Zr3Ti6CN2 [C2/m] was studied in HISS, where its near-Fermi-level density of states (DOS, window half-width ≈ 0.4 eV) equals 0.449 states/eV per atom and its Γ-point frequency of the computational cell's topmost phonon branch equals 660.5 cm⁻¹.
CuS [P63mc] was studied in OFR2, where its near-Fermi-level density of states (DOS, window half-width ≈ 0.4 eV) equals 0.798 states/eV per atom.
Within GGA-PBEsol, Al1 Hf2 N1 [C2/m] is found to have a near-Fermi-level density of states (DOS, window half-width ≈ 0.4 eV) of 0.351 states/eV per atom.
Within LDA, Ag1 Ga2 Hg1 La1 [F222] is found to have a near-Fermi-level density of states (DOS, window half-width ≈ 0.4 eV) of 0.423 states/eV per atom.
AlB2-type TaB2 [P6/mmm] was studied in WC, where its near-Fermi-level density of states (DOS, window half-width ≈ 0.4 eV) equals 0.333 states/eV per atom.
Cr1 Pt4 V1 [Pmmm] was studied in LDA, where its near-Fermi-level density of states (DOS, window half-width ≈ 0.4 eV) equals 0.922 states/eV per atom, its spin polarization ratio near the Fermi energy equals 10.11 % and its highest spin moment of any atom equals 0.841 Bohr magnetons.
Within optB88-vdW, Pb6HgSe7 [I4/mmm] is found to have a near-Fermi-level density of states (DOS, window half-width ≈ 0.4 eV) of 0.140 states/eV per atom.
W2GeP [Cmm2] was studied in OFR2, where its near-Fermi-level density of states (DOS, window half-width ≈ 0.4 eV) equals 0.353 states/eV per atom.
Mo8SiGe3 [P422] was studied in GGA-PBEsol, where its near-Fermi-level density of states (DOS, window half-width ≈ 0.4 eV) equals 0.803 states/eV per atom.
Within HISS, La3Y3InGa2Ge3 [C2] (+1.5% biaxial strain in the (001) plane) is found to have a near-Fermi-level density of states (DOS, window half-width ≈ 0.4 eV) of 0.555 states/eV per atom, an E_strained − E_unstrained of 5.497 meV/atom and an average in-plane normal stress (+ tensile, − compressive) of 2.165 GPa.
Nb1 Ru1 V1 [Cm] was studied in r²SCAN, where its near-Fermi-level density of states (DOS, window half-width ≈ 0.4 eV) equals 0.851 states/eV per atom, its Γ-point frequency of the computational cell's topmost phonon branch equals 315.9 cm⁻¹ and its energy relative to the composition-weighted average of V2Ru and Nb2Ru in their I4/mmm forms equals 42.08 meV/atom.
Within N12, C1 Ge1 Si10 [Cm] is found to have a near-Fermi-level density of states (DOS, window half-width ≈ 0.4 eV) of 0.065 states/eV per atom.
Within HSE03, Ge2 La1 Mn2 N1 [Cmmm] ((001) in-plane biaxial strain of -2%) is found to have a near-Fermi-level density of states (DOS, window half-width ≈ 0.4 eV) of 0.418 states/eV per atom, a highest spin moment of any atom of 3.636 Bohr magnetons, an E_strained − E_unstrained of 6.909 meV/atom and an average in-plane normal stress (+ tensile, − compressive) of -3.257 GPa.
Al6 As4 In1 Sb3 [C2/m] was studied in HSEsol, where its near-Fermi-level density of states (DOS, window half-width ≈ 0.4 eV) equals 0.281 states/eV per atom.
Within optB86b-vdW, Cu6 In1 Rh3 Sn2 [C2/m] is found to have a near-Fermi-level density of states (DOS, window half-width ≈ 0.4 eV) of 0.379 states/eV per atom.
Cu2 Te3 Zr1 [C2/m] (under an applied pressure of 8 GPa) was studied in GGA-PBEsol, where its near-Fermi-level density of states (DOS, window half-width ≈ 0.4 eV) equals 0.200 states/eV per atom.
CaEu3Sn8 [P-3m1] was studied in r²SCAN, where its near-Fermi-level density of states (DOS, window half-width ≈ 0.4 eV) equals 0.531 states/eV per atom, its spin polarization ratio near the Fermi energy equals 82.45 %, its Γ-point frequency of the computational cell's topmost phonon branch equals 164.8 cm⁻¹, its highest spin moment of any atom equals 6.967 Bohr magnetons and its energy relative to the composition-weighted average of CaSn2 and EuSn2 in their P-3m1 forms equals 0.414 meV/atom.
Fe2 O1 Se3 Zn2 [C222] (keeping the Fe2Zn2OTe3 lattice) was studied in GGA-PBEsol, where its near-Fermi-level density of states (DOS, window half-width ≈ 0.4 eV) equals 0.752 states/eV per atom, its Γ-point frequency of the computational cell's topmost phonon branch equals 306.1 cm⁻¹ and its highest spin moment of any atom equals 3.081 Bohr magnetons.
Within r²SCAN, lithium auride [P4/nmm] (2/2 superlattice) is found to have a near-Fermi-level density of states (DOS, window half-width ≈ 0.4 eV) of 0.172 states/eV per atom.
Within MGGAC, Hf2 Se2 Ta1 Te6 Zr1 [P1] is found to have a near-Fermi-level density of states (DOS, window half-width ≈ 0.4 eV) of 0.364 states/eV per atom.
N6 Ta4 V1 Zr1 [P-6] was studied in r2SCAN+SOC, where its near-Fermi-level density of states (DOS, window half-width ≈ 0.4 eV) equals 0.162 states/eV per atom.
Nb1 Ni1 Ti2 [Cmmm] was studied in vdW-DF3-opt1, where its near-Fermi-level density of states (DOS, window half-width ≈ 0.4 eV) equals 1.119 states/eV per atom.
Within HSE06, Sc4HfTiIr6 [C2/m] is found to have a near-Fermi-level density of states (DOS, window half-width ≈ 0.4 eV) of 0.263 states/eV per atom and an energy relative to the composition-weighted average of Sc2HfIr3 and Sc2TiIr3 in their Cmmm forms of 5.238 meV/atom.
Ir1 Nb6 Sn1 [Pm-3] was studied in rev-vdW-DF2, where its near-Fermi-level density of states (DOS, window half-width ≈ 0.4 eV) equals 1.046 states/eV per atom.
Hg1 Pb1 Sn2 Te4 [P2/m] was studied in HSE06, where its near-Fermi-level density of states (DOS, window half-width ≈ 0.4 eV) equals 0.254 states/eV per atom.
Ga2AlBi3 [Pmm2] was studied in r²SCAN, where its near-Fermi-level density of states (DOS, window half-width ≈ 0.4 eV) equals 0.070 states/eV per atom.
Co1 Cu2 O4 Sr1 [P4/mmm] was studied in HSE06, where its near-Fermi-level density of states (DOS, window half-width ≈ 0.4 eV) equals 0.180 states/eV per atom, its spin polarization ratio near the Fermi energy equals 38.29 % and its highest spin moment of any atom equals 2.029 Bohr magnetons.
Ag1 Al6 Ir1 Ni2 Pt2 [I4mm] was studied in v2-sregTM, where its near-Fermi-level density of states (DOS, window half-width ≈ 0.4 eV) equals 0.337 states/eV per atom.
Rh3 V1 [R-3m] was studied in GGA-PBEsol, where its near-Fermi-level density of states (DOS, window half-width ≈ 0.4 eV) equals 0.743 states/eV per atom.
Within GGA-PBEsol, Lu1 Nb1 Se4 [C2/c] is found to have a near-Fermi-level density of states (DOS, window half-width ≈ 0.4 eV) of 0.190 states/eV per atom.
Within optB86b-vdW, ZrTaMn2 [Cmmm] is found to have a near-Fermi-level density of states (DOS, window half-width ≈ 0.4 eV) of 0.903 states/eV per atom, a spin polarization ratio near the Fermi energy of -16.79 % and a highest spin moment of any atom of 0.259 Bohr magnetons.
Within LDA, MgFePt2 [P4/mmm] is found to have a near-Fermi-level density of states (DOS, window half-width ≈ 0.4 eV) of 0.624 states/eV per atom, a spin polarization ratio near the Fermi energy of -45.36 % and a highest spin moment of any atom of 2.903 Bohr magnetons.